{"compound": "elemental silicon", "system": "zinc-nickel pair (Zn(Si)–Ni(i)), charge -1, spin 1/2, about Cs symmetry, nucleus: Zn with 4 Si at 2.31 to 2.52 Å and 1 Ni at 2.38 Å, part of the defect, 2.38 Å from the atom with the most spin", "method": "HSE06 hybrid DFT", "remark": "the isotropic part lacks core polarization", "principal component of A(⁶⁷Zn) with the smallest absolute value [MHz]": -8.87, "principal component of A(⁶⁷Zn) with the second-largest absolute value [MHz]": 9.23, "⁶⁷Zn A-tensor principal value (largest by magnitude) [MHz]": -10.8}
{"compound": "Ga-Zn-O in the amorphous phase (Ga:Zn at. ratio 1:2)", "system": "Zn atom (bonded to 4 O; 3.36 Å from the defect) at an O vacancy (charge 0; the missing O was bonded to 1 Ga and 2 Zn; nearest metals Zn at 1.3 Å, Ga at 1.6 Å, Zn at 1.7 Å, Zn at 3.4 Å and Ga at 3.5 Å)", "method": "r2SCAN meta-GGA", "remark": "not checked against measurements; a learned potential made the glass; with the core hole its sign may differ", "initial-state ΔBE(Zn 1s) vs. the Zn mean in the defect-free film [eV]": -0.55, "initial-state Zn 1s core-level binding energy shift relative to the same atom in the defect-free structure [eV]": -0.14}
{"compound": "hydroxylated cubic bixbyite In2O3(111) (3.4 bridging OH/nm²)", "system": "Si atom (in C4H13N2Si; bonded to H and 2 N, and to O of the surface) of the adsorbed product of the step O-H* + SiH(NMe2)3 → O-SiH(NMe2)2* + HNMe2, surface concentration Γ = 0.56 nm⁻²", "method": "HSE06 ΔSCF on r2SCAN+rVV10 geometries", "remark": "its lab check passed, but had no case like this; the product may have lower forms", "Si 2p3/2 core ionization energy (relative to the vacuum level of the surface with no adsorbate, calibrated using one experimental peak) [eV]": 105.74}
{"compound": "substitutional C on an O site near the amorphous HfO2/amorphous InGaZnO4 interface", "system": "at a depth of 3.7 Å in amorphous InGaZnO4 from interface 2", "method": "HISS", "remark": "one site in one model; one charge is only metastable; includes a wider rearrangement of the stack; an unsure charge correction; the same calculation in HSE06 missed its lab check", "defect level (+6/+5) above E_V of a-InGaZnO4 [eV]": 4.99}
{"compound": "hafnium zirconate", "space_group": "#7", "system": "substitutional lanthanum on the hafnium site (LaHf), polar orthorhombic phase, Hf and Zr in alternate (001) planes, charge +1, spin 1, about C1 symmetry, nucleus: Zr with 7 O at 2.03 to 2.28 Å, 8.3 Å from the atom with the most spin", "method": "r2SCAN on HSE06 geometries", "remark": "a lower, rearranged state exists; the defect's images may have set the spin's place", "C_Q(⁹¹Zr) [MHz]": 23.1, "net spin within the atom's Voronoi cell [electrons]": 0.007}
{"compound": "wet-etch step in which aqueous HF2⁻ breaks the Si-O bond of the SiO2 cluster model Si(OSiH3)(OH)2-OSiH3", "system": "associative pathway, 4 additional explicit waters, etchant concentration 1 mol/L", "method": "ωB97M-V/SMD//B3LYP-D4", "remark": "this method missed its lab check", "activation free energy at 25 °C (largest rise from the reactants or any earlier minimum) [kJ mol⁻¹]": 42.5, "base-10 logarithm of the per-bond Eyring rate in s⁻¹ at 25 °C and an etchant concentration of 1 mol L⁻¹": 5.3, "decimal logarithm of the second-order Eyring rate coefficient per bond in dm³ mol⁻¹ s⁻¹ at 25 °C and infinite dilution": 5.3}
{"compound": "cyclohexa-1,3-diene on Mo(110) bearing 1.7 preadsorbed C6H6 per square nanometre", "system": "1.75 nm² cell, chd: 1,3-cyclohexadiene", "method": "optB88-vdW//rev-vdW-DF2", "remark": "the same calculation in rev-vdW-DF2 missed its lab check on clean surfaces; the clean surface's cell may differ in width", "adsorption energy difference from the bare surface (positive if weaker) [eV]": 0.14}
{"compound": "In-Zn-O in the amorphous phase (In:Zn at. ratio 5:1)", "system": "O atom (bonded to 4 In; 2.62 Å from the defect) at interstitial H (charge -1; as H on metal; nearest metals In at 1.9 Å, In at 1.9 Å, In at 3.1 Å, In at 3.3 Å and Zn at 3.4 Å)", "method": "r2SCAN meta-GGA", "remark": "such values missed their lab check; a learned potential made the glass; usually not the lowest form at this charge", "¹⁷O NMR quadrupolar coupling parameter C_Q [MHz]": -2.01, "asymmetry parameter of the nuclear quadrupole interaction": 0.67}